DFT results

r2SCAN on HSE06 geometries gives scandium substituting for hafnium paired with an oxygen vacancy in ordered Hf0.5Zr0.5O2 in Pc, monoclinic (ferroelectric orthorhombic phase with alternating (001) planes of Hf and Zr, q = +2, S = 1/2, at the O site neighboring 2 Hf and 1 Zr at 2.11 Å on average, near-C1 symmetry) a net spin on all the Hf atoms of -0.01 electrons, a net spin on all the O atoms of 1.04 electrons, a net spin on all the Sc atoms of -0.01 electrons and a net spin on all the Zr atoms of -0.03 electrons. HSE gives zirconium substituting for hafnium paired with zirconium substituting for hafnium in monoclinic hafnium dioxide (q = -1, S = 1/2, approximately C1 symmetry) a net spin on all the Hf atoms of 0.12 electrons, a net spin on all the O atoms of 0.32 electrons and a net spin on all the Zr atoms of 0.56 electrons. PBEsol on HSE06 geometries predicts that Si on Hf's site next to Y on Hf's site in HfSiO4 in I41/amd (charge -2, spin 1/2, about C1 symmetry) has a net spin on all the Hf atoms of 0.01 electrons, a net spin on all the O atoms of 0.37 electrons, a net spin on all the Si atoms of 0.61 electrons and a net spin on all the Y atoms of 0.00 electrons.